DFT results

In2Zn9Y3 (space group Immm) was studied in r2SCAN, where its bare Drude plasma energy equals 4.13 eV, its minimum Drude plasma frequency over polarization directions equals 3.26 eV, its ħω of the lowest plasmon equals 13.05 eV, its plasmonic quality factor −ε1/ε2 at 633 nm equals 0.32, its solar absorptance of an opaque sample equals 37 % and its luminous transmittance T_lum for a 10 nm thin film equals 24 %.

Within r2SCAN, Ga4PdRh2Y (space group R-3m) is found to have a bare Drude plasma energy of 4.59 eV, a minimum Drude plasma frequency over polarization directions of 2.79 eV, a ħω of the lowest plasmon of 16.94 eV, a plasmonic quality factor −ε1/ε2 at 633 nm of 0.23, a solar absorptance of an opaque sample of 40 % and a luminous transmittance T_lum for a 10 nm thin film of 35 %.

Al5Ca3 (space group Cmcm) was studied in r2SCAN, where its bare Drude plasma energy equals 2.77 eV, its minimum Drude plasma frequency over polarization directions equals 1.81 eV, its ħω of the lowest plasmon equals 12.42 eV, its plasmonic quality factor −ε1/ε2 at 633 nm equals 0.01, its solar absorptance of an opaque sample equals 41 % and its luminous transmittance T_lum for a 10 nm thin film equals 19 %.

Within r2SCAN, CoNi (space group R-3m) is found to have a bare Drude plasma energy of 7.56 eV, a minimum Drude plasma frequency over polarization directions of 6.85 eV, a ħω of the lowest plasmon of 11.89 eV, a plasmonic quality factor −ε1/ε2 at 633 nm of 0.49, a solar absorptance of an opaque sample of 28 % and a luminous transmittance T_lum for a 10 nm thin film of 19 %.